Al$_{4}$Co$_{2}$NiRh (R$\bar{3}$m) by PBEsol+DMFT -> largest lasting moment of a d shell in the paramagnet 0.354 μB, largest instantaneous moment of a d shell 1.359 μB
MnPt3O6 (Cmmm), neutral O vacancy (4-fold site), 30-atom cell by PBEsol+DMFT (remark: not the ground state) -> largest lasting moment of a d shell in the paramagnet 4.840 μB, largest instantaneous moment of a d shell 4.856 μB
K2CoSnO4 (I-4) by PBEsol+DMFT -> largest lasting moment of a d shell in the paramagnet 2.853 μB, largest instantaneous moment of a d shell 2.884 μB
Ni$_{6}$Sb (P4/mmm), neutral antimony on the nickel site (site 1 of 3), calculated in a cell of 28 atoms by PBEsol+DMFT -> largest lasting moment of a d shell in the paramagnet 0.249 μB, largest instantaneous moment of a d shell 1.033 μB
VMo2CrO6 (R3) by PBEsol+DMFT -> largest lasting moment of a d shell in the paramagnet 0.414 μB, largest instantaneous moment of a d shell 1.838 μB
Al$_{4}$Mn, (110)-oriented film, film thickness ~9 Å, {210}-oriented with respect to the parent cubic axes, Ga in place of the outermost Al by PBEsol+DMFT -> largest lasting moment of a d shell in the paramagnet 2.039 μB, largest instantaneous moment of a d shell 2.631 μB
Cs$_{2}$NiP$_{2}$S$_{6}$ (P2$_{1}$/c) by PBEsol+DMFT -> largest lasting moment of a d shell in the paramagnet 1.817 μB, largest instantaneous moment of a d shell 1.878 μB
Cl$_{6}$Mn$_{2}$Pb (P$\bar{3}$1m), (11$\bar{2}$0) surface plane, thickness t = 9.7 Å by PBEsol+DMFT -> largest lasting moment of a d shell in the paramagnet 4.867 μB, largest instantaneous moment of a d shell 4.880 μB